Computed values

| formula | system | method | remark | bond strength (BDE, 0 K) [eV] |
|---|---|---|---|---|
| the gas-phase dissociation Ga(OEt)3 → Ga(OEt)2 + OEt | - | PBE0-D3(BJ)//ωB97X-D3(BJ) | not checked against measurements; a structure keeps a stray imaginary mode | 3.49 |
| gas-phase Lu(OH)₃ fragmentation yielding Lu(OH)₂ and OH | - | B2GP-PLYP-D3(BJ)//ωB97X-D3(BJ) | not checked against measurements | 5.12 |
| gas-phase dissociation 1,4-C6H4(NH2)2 → C6H6N (SMILES Nc1cc[c]cc1) + NH2 | parent molecule: 1,4-diaminobenzene | B2GP-PLYP-D3(BJ)//ωB97X-D3(BJ) | not checked against measurements | 4.40 |
| the gas-phase dissociation GaEtCl2 → GaCl2 + C2H5 | - | B2GP-PLYP-D3(BJ)//ωB97X-D3(BJ) | not checked against measurements | 3.01 |
| gas-phase Mo(C₂H₄)(CO)₂ fragmentation yielding Mo(CO)₂ and C₂H₄ | - | r2SCAN-D4//ωB97X-D3(BJ) | not checked against measurements; a ground state's spin is unsure | 1.99 |
| gas-phase dissociation GaH(NMe2)2 → GaH(NMe2) + NMe2 | - | PBE0-D3(BJ)//ωB97X-D3(BJ) | not checked against measurements | 3.04 |
| gas-phase dissociation InMe(SH) → InMe + SH | - | ωB97M-V//ωB97X-D3(BJ) | not checked against measurements | 1.83 |
| gas-phase dissociation ScCl2(OiPr) → ScCl2 + OiPr | - | PBE0-D3(BJ)//ωB97X-D3(BJ) | not checked against measurements | 5.08 |
| the gas-phase dissociation ZnMe(CF3) → ZnMe + CF3 | - | ωB97M-V//ωB97X-D3(BJ) | not checked against measurements | 3.29 |
| gas-phase dissociation TaF5(thf) → TaF4(thf) + F | thf: tetrahydrofuran | ωB97M-V//ωB97X-D3(BJ) | not checked against measurements | 6.32 |
| gas-phase dissociation InH2(SMe) → InH2 + SMe | - | CCSD(T)//ωB97X-D3(BJ) | not checked against measurements | 3.13 |
| dissociation of TeO₂ into TeO and O in the gas phase | - | B2GP-PLYP-D3(BJ)//ωB97X-D3(BJ) | not checked against measurements | 3.77 |
| gas-phase dissociation ZnMe(O2CH) → ZnMe + O2CH | - | CCSD(T)//ωB97X-D3(BJ) | not checked against measurements | 4.93 |
| dissociation of ReOCl into ReO and Cl in the gas phase | - | PBE0-D3(BJ)//ωB97X-D3(BJ) | not checked against measurements; a ground state's spin is unsure; lacks the spin-orbit correction | 4.72 |
| gas-phase dissociation PMe2(NHMe) → PMe2 + NHMe | - | ωB97M-V//ωB97X-D3(BJ) | not checked against measurements | 3.24 |
| the gas-phase dissociation CH3CF2CH3 → CH3CF2CH2 + H | parent molecule: 2,2-difluoropropane | B2GP-PLYP-D3(BJ)//ωB97X-D3(BJ) | not checked against measurements | 4.35 |
| gas-phase dissociation SiCl(NMe2) → Si(NMe2) + Cl | - | ωB97M-V//ωB97X-D3(BJ) | not checked against measurements | 4.61 |
| the gas-phase dissociation C2F5CH2OH → C2F5 + CH2OH | parent molecule: 2,2,3,3,3-pentafluoro-1-propanol | PBE0-D3(BJ)//ωB97X-D3(BJ) | not checked against measurements | 3.71 |
| gas-phase dissociation AlH(OSiMe3) → AlH + OSiMe3 | - | CCSD(T)//ωB97X-D3(BJ) | not checked against measurements | 4.33 |
| gas-phase dissociation GaCl2(NHtBu) → GaCl2 + NHtBu | - | r2SCAN-D4//ωB97X-D3(BJ) | not checked against measurements | 3.21 |
| the gas-phase dissociation SnCp(OH) → SnCp + OH | - | CCSD(T)//ωB97X-D3(BJ) | not checked against measurements | 4.09 |
| gas-phase dissociation ZnMe(hmds) → ZnMe + hmds | hmds: bis(trimethylsilyl)amido | PBE0-D3(BJ)//ωB97X-D3(BJ) | not checked against measurements | 3.92 |
| gas-phase dissociation SbH2(OMe) → SbH2 + OCH3 | - | PBE0-D3(BJ)//ωB97X-D3(BJ) | not checked against measurements | 2.54 |
| the gas-phase dissociation LaOF → LaO + F | - | ωB97M-V//ωB97X-D3(BJ) | not checked against measurements | 6.20 |
| gas-phase dissociation AlH(SMe) → Al(SMe) + H | - | r2SCAN-D4//ωB97X-D3(BJ) | not checked against measurements | 2.04 |
| (COF)₂ → FCO + FCO (gas phase) | parent molecule: oxalyl fluoride | PBE0-D3(BJ)//ωB97X-D3(BJ) | not checked against measurements | 3.59 |
| gas-phase GeH(NH₂)₃ fragmentation yielding GeH(NH₂)₂ and NH₂ | - | CCSD(T)//ωB97X-D3(BJ) | not checked against measurements | 3.79 |
| dissociation of AlH(OH₂) into Al(OH₂) and H in the gas phase | - | r2SCAN-D4//ωB97X-D3(BJ) | not checked against measurements; a structure keeps a stray imaginary mode | 2.97 |
| the gas-phase dissociation Al(SiH3)Cl2 → Al(SiH3)Cl + Cl | - | CCSD(T)//ωB97X-D3(BJ) | not checked against measurements | 5.01 |
| gas-phase dissociation SiF3(OtBu) → SiF3 + OtBu | - | B2GP-PLYP-D3(BJ)//ωB97X-D3(BJ) | not checked against measurements | 5.52 |
| gas-phase dissociation ScCl2(OMe) → ScCl2 + OCH3 | - | B2GP-PLYP-D3(BJ)//ωB97X-D3(BJ) | not checked against measurements | 5.30 |
| gas-phase CoH(CO) fragmentation yielding CoH and CO | - | CCSD(T)//ωB97X-D3(BJ) | not checked against measurements; spin-contaminated | 1.58 |